Computed values

Calculations on a (0 1 0) slab of Ir$_{2}$Si (Pnma) (film thickness 4.0 Å) with PET-MAD-S 1.6 (machine-learned potential) yield a γ$_{surf}$ of 2.3 J/m2.
With r2SCAN, we obtain for a neutral chlorine monovacancy (V$_{\mathrm{Cl}}$) in CsScCdCl$_{6}$ (P312) (27-atom supercell, referenced to the pure elements) (remark: doubtful: the cell's symmetry or starting geometry may have kept it from a lower structure) a defect formation enthalpy ΔH$_{f}$ of 4.1 eV.
Calculations on a (0 1 0) slab of FeIr$_{5}$ (Cm) (film thickness 8.1 Å) with HSE12s (remark: doubtful) yield an electron work function of 4.7 eV.
With HSE06, we obtain for a neutral Ga vacancy (site 2 of 3) in In2Ga5As2Sb5 (Imm2) (28-atom cell, from the pure elements) (remark: doubtful: it includes the strain energy of another functional's geometry) a defect formation enthalpy ΔH$_{f}$ of 3.4 eV.
Calculations on a (1 0 0) slab of MgCd$_{2}$O$_{3}$ (Cmc2$_{1}$) (film thickness 15.8 Å) with r2SCAN yield a conduction band minimum below the vacuum level of 4.6 eV.
With r2SCAN, we obtain for a (1 1 0) slab of L10 FeNi (film thickness 3.5 Å) a calculated energy gap of 0.0 eV.
With HSE06, we obtain for NiBiAsO5 (P-1) a unit cell dimension a of 5.263 angstrom, a length of lattice vector b of 6.745 angstrom and a lattice constant c of 6.869 angstrom.
Calculations on a neutral arsenic monovacancy (V$_{\mathrm{As}}$) (site 3 of 6) in In$_{5}$GaAs$_{6}$ (P3m1) (36-atom supercell, referenced to the pure elements) with PBEsol yield a defect formation enthalpy ΔH$_{f}$ of 2.3 eV.